DFT results

[rSCAN] MgZn₂Se₃ [P3m1]: E_form = -1.04 eV per atom
[r²SCAN] Nb₃Fe [Fm3̄m] (remark: doubtful: a missing or small moment may come from starting with too little spin, or none; without LO-TO splitting): ω_max(Γ) = 234 cm-1
[LDA] GaAlBP₃ [P3m1], biaxial ε∥ = +1.5%, (0001) plane: calculated direct band gap = 0.979 eV
[GGA-PBEsol] Au₃BiS₄ [I4̄2m] (remark: without LO-TO splitting): ω_max(Γ) = 283 cm-1
[r²SCAN] BaSr3Mg2Sb3As [Cm]: relative permittivity εr (electronic contribution, averaged over directions) = 8.305, long-wavelength refractive index n∞ averaged over polarisation directions = 2.882
[MACE-MPA-0 (machine-learned potential)] AgGaI4 [I-4] (remark: without LO-TO splitting): ω_max(Γ) = 200 cm-1
[HSE06+BSE] Sr₂SF₂ [P3̄m1]: index of refraction at 589 nm (excitons included) = 1.958
[PBEsol0] InMnGaF6 [P312], +1.5% biaxial strain in the (0001) plane: cell volume per atom = 16.5 Å3/atom